Computed values

SnFe$_2$PbO$_6$ in #146 by PBE -> calculated smallest valence-to-conduction band gap at the same k-point 0.530 eV
Fe$_6$SmS$_8$ in #148 by PBE -> lattice constant a 8.659 Å, unit cell dimension c 10.88 Å